When Ru2CoAl4 [R-3m] is calculated with DFT-r2SCAN, the density is 6.200 g/cm³, the mean distance to the closest neighbouring atom is 2.504 Å, the lattice parameter a is 4.144 Å, the cell parameter along the c axis is 19.93 Å and the avg. NN distance at the Co site (14 neighbors) is 2.692 Å.
We ran DFT-r2SCAN on Ga3AsTe3 [#160] (remark: doubtful: it relaxed to a cell whose proportions differ from the given one's by over 8%) and found that its E_form is 0.07 eV/atom.
When Cd2Zn2SeTe3 [Fmm2] (C2 order) is calculated with DFT-HSE06, the total-energy difference E − E(ordered Fmm2) is -0.081 meV/atom.
We ran DFT-PBEsol on UPtIn [P-62m] (+1.5% biaxial strain in the (10-10) plane) and found that its density of states N(E) averaged over approximately EF ± 0.2 eV is 2.165 states/eV per atom, its electron spin polarization in an energy window around EF is 78.64 %, its maximum spin magnetic moment on a single atom is 1.956 μB, its E_strain is 5.060 meV/atom and its ⟨σ∥⟩ (tension positive) is 2.451 GPa.
When Pt4In3Al [#139] is calculated with PET-OMAD-S (machine-learned potential), the volume is 16.7 Å3/atom.
We ran DFT-HSE06 on MgZn5S4Se2 [P3m1] (at 4 GPa) and found that its volume is 20.3 Å3/atom.
When Cd2Hg2STe3 [P3m1] (-1% biaxial strain in the (0001) plane) is calculated with DFT-r2SCAN, the out-of-plane strain normal to (0001) is 0.788 %.
We ran rVV10 on Cs2K2ZnBi2 [#166] and found that its calculated E_gap is 0.38 eV.
We ran vdW-DF2 on W2MoTe6 [#12] and found that its volume is 29.9 Å3/atom.
When In2HfBr2I4 [#12] (-1.5% biaxial strain in the (100) plane) is calculated with DFT-r2SCAN, the conduction-band effective mass is 1.05 m_0.
When TiMnCoGa [F-43m] (-1.6% biaxial strain in the (001) plane) is calculated with DFT-PBEsol, the volume is 11.9 Å3/atom.
When Ca2LaAsO6 [P21/c] is calculated with DFT-r2SCAN, the calculated E_gap is 3.65 eV.
When HoSCl [#59] (+0.75% uniaxial strain along [001]) is calculated with rev-vdW-DF2, the maximum spin magnetic moment on a single atom is 3.757 μB and the uniaxial stress σ (positive in tension) is 0.164 GPa.
When TaSi [#65] is calculated with DFT (LDA), the density of states N(E) averaged over approximately EF ± 0.2 eV is 0.419 states/eV per atom and the mean carrier speed at the Fermi energy is 8.231 10⁵ m/s.
We ran DFT-HSE06 on PbSiO3 [#38] and found that its calculated Eg (direct) is 2.286 eV.
We ran HSE06+D3 on CH3GeNO [#62] (at 4 GPa) and found that its calculated E_gap is 6.46 eV.
We ran PBEsol+DMFT on HfZr2TiN4 [Pmm2] and found that its largest paramagnetic-state d-shell local moment at long times is 0.145 μB, its maximum equal-time d-shell moment is 1.440 μB and its quasiparticle mass enhancement is 1.107.
We ran RPA@r2SCAN on Sn3SeTe2 [#156] (P3m1 order with 33% unlike pairs) (remark: doubtful: it includes the strain energy of another functional's geometry) and found that its energy relative to the P-3m1 ordering with 33% unlike pairs is -0.306 meV/atom.
We ran DFT-r2SCAN on Pt3Al4 [#166] and found that its E_form is -1.03 eV/atom.
We ran PBEsol+SOC on BaMn2PSb [#107] (spins alternating (110) planes) and found that its magnetization M is 0.39 Bohr magnetons per atom.
When SbCr2AlO6 [R3] is calculated with HSEsol, the magnetization M is 0.60 Bohr magnetons per atom.
We ran DFT-r2SCAN on MgSn5O6 [P4mm] (remark: doubtful: it includes the strain energy of another functional's geometry) and found that its E_form is -1.60 eV/atom.
When In2S2Se [#166] (on the lattice of Sb2S2Se) is calculated with rev-vdW-DF2, the calculated E_gap is 0.33 eV.
We ran r2SCAN+D3(BJ) on C10H4N2S2 [P21/c] and found that its E_form is 0.14 eV/atom.